Calculated properties

FeCo6Ga3(010) [P2_1/m, monoclinic], film thickness 8.0 Å / r²SCAN / workfunction 4.72 eV
PdNiAu2Sn6 [P2_1/c, monoclinic] / N12 (remark: doubtful: it includes the strain energy of another functional's geometry) / enthalpy of formation -0.25 eV atom⁻¹
Ir2Rh3(010) [P2_1/m, monoclinic], film thickness 3.8 Å / r²SCAN / E_surf 2.85 J m⁻²
Ru2Co5 [R-3m], (10-11) surface, 11.0 Å film / r²SCAN / mean nearest-neighbor separation 2.457 angstrom / slab thickness between the outermost nuclei 10.41 angstrom / minimum interatomic distance 2.395 angstrom
Ba2Sr2P2O [I4/mmm, tetragonal] / GGA-PBEsol / atomic volume 27.6 Å3/atom
RbCrC2O6 [R-3] / CAM-B3LYP / theoretical widest gap in the density of states around E_F 8.102 eV / theoretical energy gap between occupied and unoccupied states 8.102 eV / maximum spin magnetic moment on a single atom 2.844 Bohr magnetons
CoBiAsO5 [P-1, triclinic] / mBEEF / theoretical widest gap in the density of states around E_F 1.492 eV / theoretical energy gap between occupied and unoccupied states 1.492 eV
YSb7 [Pm, monoclinic], large pair separation / PET-MAD-S 1.6 (machine-learned potential) / pair interaction energy (negative = attractive) -0.162 eV
ordered Mg0.5Zn0.5O [Cmmm, orthorhombic], Cl substitutional on O (ClO) (site 3 of 4), 1/12 substitution / SevenNet-0 (machine-learned potential) / ΔE_sub 3.96 eV
BaRh4Si4 [I4/m] / r2SCAN+SOC / N(E) within ~0.4 eV of E_F 0.324 states/eV per atom
AuIn2 [Fm-3m, cubic], Sb substitutional on In (SbIn), 1/16 substitution / r²SCAN / a 6.588 angstrom / avg. dopant–NN distance (4 neighbors) 2.879 angstrom / volume change per atom 1.060 %
Mg2NiAl3 [P6_3/mmc, hexagonal], Ca substitutional on Mg (CaMg), dopant: Ca, 8.33% / MS-B86bl / N(E) within ~0.4 eV of E_F 0.307 states/eV per atom
Hf4S(001) [P2/c, monoclinic], film thickness 5.7 Å / r²SCAN / N(E) within ~0.2 eV of E_F 1.159 states/eV per atom
La2LuScO6(11-20) [P-6m2, hexagonal], film thickness 3.8 Å / r²SCAN / theoretical min. direct gap 3.582 eV
layered perovskite Sr2RuO4 [I4/mmm], (001) surface, 19.0 Å film / vdW-DF-cx (remark: doubtful: it includes the strain energy of another functional's geometry) / E_surf 0.93 J m⁻²
AuAg8, (110) film, about 12 Å thick ({100} on the underlying cubic axes), with Cu for the outermost Ag / HSE / N(E) within ~0.2 eV of E_F 0.255 states/eV per atom
Nb2Zn3Ga [R-3m, rhombohedral], Zr substitutional on Nb (ZrNb), 1/8 substitution / r2SCAN+SOC / ΔE_sub -0.31 eV
Zn6S3Se2Te [P3m1], neutral Se vacancy (site 2 of 2), 36-atom cell / B1WC / theoretical widest gap in the density of states around E_F 1.117 eV / theoretical energy gap between occupied and unoccupied states 1.117 eV
ordered Cd0.5Hg0.5S(010) [Pmc2_1, orthorhombic], film thickness 7.2 Å / HSE / IP 6.38 eV
V5Ga3 [Fmmm, orthorhombic], neutral vanadium monovacancy (v_V) (11-fold site), 32-site supercell, μ_V at the V-rich limit / GGA-PBEsol / defect formation enthalpy ΔH_f 1.52 eV
LaAuO3(100) [P2_1/m, monoclinic], film thickness 3.8 Å / GGA-PBEsol / E_surf 0.57 J m⁻²
K2Na2OBr2 [I4/mmm] / rSCAN (remark: doubtful) / direction-averaged hole mass m_h (harmonic mean) 1.602 m0
Fe3PtAl4 [P4/mmm], neutral Pt-on-Fe antisite (site 2 of 3), 32-atom cell / GGA-PBEsol / average outward movement of the atoms coordinating the defect site 0.068 angstrom / maximum host-atom displacement 0.069 angstrom
BaCuNiP4 [I-4m2, tetragonal] / SOGGA / N(E) within ~0.4 eV of E_F 0.240 states/eV per atom / excess enthalpy over a mechanical mixture of I4/mmm BaNi2P4 and I4/mmm BaCu2P4 -15.45 meV per atom
RhPt5In2 [Pbam, orthorhombic], neutral Pt monovacancy (VPt) (site 3 of 3), 32-site supercell, all Δμ = 0 relative to the elemental phases / GGA-PBEsol / defect formation enthalpy ΔH_f 1.38 eV
perovskite zinc metagermanate [Pnma, orthorhombic], Cu substitutional on Ge (CuGe), 1/8 substitution / GGA-PBEsol / cell spin magnetic moment 1 Bohr magnetons / maximum spin magnetic moment on a single atom 0.417 Bohr magnetons
SrAgZnSi2 [I-4m2], (100) surface, 8.5 Å film / r²SCAN / E_surf 1.03 J m⁻²
CaRu2P2 [I4/mmm, tetragonal], Sr substitutional on Ca (SrCa), 1/5 substitution / HSE / N(E) within ~0.4 eV of E_F 0.210 states/eV per atom
SrPbScBiO6 [R3] / HSE / theoretical band gap 2.95 eV
A15 V3Au [Pm-3n, cubic], Pd substitutional on Au (Pd_Au), 1/8 substitution / SevenNet-l3i5 (machine-learned potential) / ΔE_sub -0.47 eV
Ni6InSn [P-6m2, hexagonal], neutral antisite In on the Ni sublattice (InNi) (site 1 of 2), 24-atom supercell / DFT-LDA / N(E) within ~0.4 eV of E_F 0.763 states/eV per atom
NiAs-type PtSn [P6_3/mmc, hexagonal] / r²SCAN / a 4.139 angstrom / c lattice constant 5.483 angstrom; vs lab value: a = 4.111, c = 5.446 Å (niggliite)